We ran ωB97M-V//ωB97X-D3(BJ) on gaseous RhCp(NCMe) (name: (acetonitrile)(cyclopentadienyl)rhodium) (remark: not checked against measurements) and found that its ionization energy without geometry relaxation is 5.79 eV and its IE_ad is 5.55 eV.
We ran B2GP-PLYP-D3(BJ)//ωB97X-D3(BJ) on gaseous In(NEtMe)3 (name: tris(ethylmethylamido)indium) (remark: not checked against measurements) and found that its ionization energy without geometry relaxation is 7.28 eV, its IE_ad is 6.73 eV, its adiabatic electron affinity (AEA) is 0.80 eV and its negative-ion vertical detachment energy is 1.55 eV.
When gaseous B(SiMe3)Cl2 (name: dichloro(trimethylsilyl)borane) is calculated with CCSD(T)//ωB97X-D3(BJ) (remark: not checked against measurements), the ionization energy without geometry relaxation is 9.81 eV, the IE_ad is 8.90 eV, the EA (vertical) is 0.16 eV, the adiabatic electron affinity (AEA) is 0.60 eV and the negative-ion vertical detachment energy is 1.12 eV.
When gaseous Ge(SiCl3)Cl3 (name: trichloro(trichlorosilyl)germane) is calculated with B2GP-PLYP-D3(BJ)//ωB97X-D3(BJ), the ionization energy without geometry relaxation is 10.64 eV.
When gaseous In(C5Me5)Me2 (name: dimethyl(pentamethylcyclopentadienyl)indium) is calculated with ωB97M-V//ωB97X-D3(BJ) (remark: not checked against measurements), the ionization energy without geometry relaxation is 7.02 eV, the IE_ad is 6.50 eV, the adiabatic electron affinity (anion optimises to a rearranged structure) is 0.50 eV and the vertical detachment energy of the rearranged anion is 1.41 eV.
When gaseous IrHCl3 (name: trichlorohydridoiridium) is calculated with PBE0-D3(BJ)//ωB97X-D3(BJ) (remark: not checked against measurements), the ionization energy without geometry relaxation is 9.43 eV, the IE_ad is 9.10 eV, the EA (vertical) is 3.01 eV, the adiabatic electron affinity (AEA) is 3.32 eV and the negative-ion vertical detachment energy is 3.57 eV.
When gaseous InBr2I (name: dibromoiodoindium) is calculated with PBE0-D3(BJ)//ωB97X-D3(BJ) (remark: not checked against measurements), the ionization energy without geometry relaxation is 9.85 eV, the IE_ad is 9.56 eV and the adiabatic electron affinity (AEA) is 2.45 eV.
When gaseous ZrHF (name: fluorohydridozirconium) is calculated with ωB97M-V//ωB97X-D3(BJ) (remark: not checked against measurements), the ionization energy without geometry relaxation is 7.04 eV, the IE_ad is 6.94 eV, the EA (vertical) is 0.78 eV, the adiabatic electron affinity (AEA) is 0.84 eV and the negative-ion vertical detachment energy is 0.86 eV.
We ran B2GP-PLYP-D3(BJ)//ωB97X-D3(BJ) on gaseous MoCp2 (name: bis(cyclopentadienyl)molybdenum) and found that its ionization energy without geometry relaxation is 5.98 eV.
We ran CCSD(T)//ωB97X-D3(BJ) on gaseous TeOCl2 (name: dichlorooxotellurium) (remark: not checked against measurements) and found that its ionization energy without geometry relaxation is 10.74 eV, its IE_ad is 10.41 eV, its EA (vertical) is 0.88 eV and its negative-ion vertical detachment energy is 3.96 eV.
We ran B2GP-PLYP-D3(BJ)//ωB97X-D3(BJ) on gaseous InH(OEt) (name: ethoxohydridoindium) (remark: not checked against measurements) and found that its ionization energy without geometry relaxation is 7.76 eV, its IE_ad is 6.76 eV, its EA (vertical) is 1.31 eV, its adiabatic electron affinity (AEA) is 1.83 eV and its negative-ion vertical detachment energy is 2.16 eV.
When gaseous Al(vinyl) (name: vinylaluminium) is calculated with r²SCAN-D4//ωB97X-D3(BJ) (remark: not checked against measurements), the ionization energy without geometry relaxation is 7.71 eV and the IE_ad is 7.59 eV.
When gaseous Pd(PF3)2 (name: bis(trifluorophosphine)palladium) is calculated with r²SCAN-D4//ωB97X-D3(BJ) (remark: not checked against measurements), the ionization energy without geometry relaxation is 9.23 eV, the IE_ad is 8.51 eV, the EA (vertical) is 0.60 eV, the adiabatic electron affinity (AEA) is 0.97 eV and the negative-ion vertical detachment energy is 1.23 eV.
We ran r²SCAN-D4//ωB97X-D3(BJ) on gaseous Mo(C2H4)(CO)3 (name: tricarbonyl(ethylene)molybdenum) (remark: not checked against measurements) and found that its ionization energy without geometry relaxation is 7.91 eV, its IE_ad is 7.75 eV, its EA (vertical) is 1.38 eV, its adiabatic electron affinity (AEA) is 1.71 eV and its negative-ion vertical detachment energy is 1.96 eV.
When gaseous ZrHCl2 (name: dichlorohydridozirconium) is calculated with r²SCAN-D4//ωB97X-D3(BJ) (remark: not checked against measurements), the ionization energy without geometry relaxation is 7.97 eV, the IE_ad is 7.58 eV and the EA (vertical) is 1.13 eV.
When gaseous Ti(NEt2) (name: (diethylamido)titanium) is calculated with CCSD(T)//ωB97X-D3(BJ) (remark: not checked against measurements; a ground state's spin is unsure; not a one-electron transition, so may not be a spectrum's first strong band), the ionization energy without geometry relaxation is 5.77 eV.